When a Ga dangling bond (backed by three N) near the interface of SiO2 on the polar faces of Al0.25Ga0.75N (0.6 Å into the Al0.25Ga0.75N from interface 1, the metal face, (0001), of Al0.25Ga0.75N against SiO2, total charge 0, reaction: among the atoms of Ga• + NH3, a step that breaks N-H and forms Ga-H) is calculated with RPBE (remark: one path at one site in one model; not checked against measurements), the energy of the initial state with respect to the neutral dangling bond plus free NH3 is -0.20 eV and the FS energy referenced to the separated reactants, neutral dangling bond and gas-phase NH3 is 1.17 eV.
We ran r²SCAN+rVV10 on an undercoordinated C atom with three Si neighbours near the interface of 4H-SiC/SiO2 on the polar faces of the 4H-SiC (0.8 Å into the 4H-SiC from interface 2, the C face, (000-1), of 4H-SiC against SiO2, total charge 0, reaction: C• + NH3 → C-NH2 + H) (remark: one path at one site in one model; not checked against measurements) and found that its energy of the initial state with respect to the neutral dangling bond plus free NH3 is 0.54 eV, its transition-state energy relative to the isolated neutral dangling bond and gas-phase NH3 is 2.38 eV and its FS energy referenced to the separated reactants, neutral dangling bond and gas-phase NH3 is 1.67 eV.